- tetragonal Cr-Ir-Rh compound Cr2IrRh (P4/mmm): LAK (remark: doubtful: it includes the strain energy of another functional's geometry) mixing energy relative to CrRh and CrIr in the P4/mmm structure -9.192 meV per atom
- rhombohedral In2GeS (R-3m): MS0 electronic density of states near the Fermi level (within about 0.2 eV) 0.393 states/eV per atom, mean magnitude of the group velocity on the Fermi surface 8.554 10⁵ m/s